Calculated properties

Q: What does HSE06 give for the Ag 3d5/2 core level of Ag3PS4 (space group Pmn21)?
A: The VBM-referenced binding energy (BE) is 365.18 eV.

Q: What does HSE06 give for the Te 3d5/2 XPS peak of tetragonal TlInTe2 (space group I4/mcm, tetragonal)?
A: The VBM-referenced binding energy (BE) is 569.13 eV.